1. reaction MoH* + H* → Mo* + H2* on Si-terminated hexagonal MoSi2(10-11): RPBE//rev-vdW-DF2 (remark: probably too high; only an estimate, as no saddle converged) energy barrier measured from the isolated adsorbed reactants 0.61 eV
2. the reaction cyclo[C(C(C)(CH3))CHCHC(CH2)CHCH]* + O* → cyclo[C(C(C)(CH3))CHCHC(CH)CHCH]* + OH* on Ru(10-11): r2SCAN+rVV10//rev-vdW-DF2 (remark: the same calculation in rev-vdW-DF2 missed its lab check) energy barrier measured from the isolated adsorbed reactants 1.38 eV